DFT (PBEsol) gives Pd_2/β-Si₃N₄(101̄0) with surface NH₂ and NH densities of 4.5 and 4.5 nm⁻², respectively (lowest-energy isomer identified, without surface reaction) (remark: the same calculation in r2SCAN+rVV10 missed its lab check; may include a change of the surface itself) a binding energy per atom against isolated adatoms (positive if bound) of 0.16 eV and an energy to detach one atom as an isolated adatom of 0.32 eV.
rev-vdW-DF2 predicts that Ni(CO)₄* dissociation to Ni(CO)₃* and CO* on Ni–Si-terminated NiSi(111) with an adlayer of 7.8 Ni atoms nm⁻² (1.16 nm² surface supercell) (remark: this method missed its lab check on clean surfaces' barriers; the saddle is mainly another motion than the bond's breaking) has an energy of the transition state relative to the gas-phase reactant of -2.57 eV.